DFT results

bare Ru(0001) versus hydroxylated monoclinic ZrO₂(1̄11), with 4.5 bridging OH per nm², initial uptake of bis(acetylacetonato)dicarbonylruthenium with no inhibitor, precursor at 10 Pa by transition-state theory on r2SCAN+rVV10 (no better than guessing on published processes) (remark: this method missed its lab check on sticking probabilities; first steps on ideal surfaces, not a film's selectivity; this approach missed its lab check on selectivity; uptake on Ru(0001) may be too high; uptake on ZrO2 may be too high) -> log10 of the uptake rate ratio of Ru(0001) to ZrO₂ at 150 °C 0.0